Calculated properties

| compound | system | functional | remark | ¹⁷O quadrupole coupling constant (C_Q) [MHz] |
|---|---|---|---|---|
| low-density amorphous InGaZnO₄ (5.24 g/cm³) | O atom (bonded to 2 Ga and 1 Zn; 3.26 Å from the defect) at interstitial H (charge +1; as a hydroxyl; nearest metals Zn at 2.4 Å, Zn at 2.5 Å, In at 2.7 Å, Ga at 3.5 Å and In at 3.6 Å) | LAK on r²SCAN geometries | such values missed their lab check; a learned potential made the glass | 3.70 |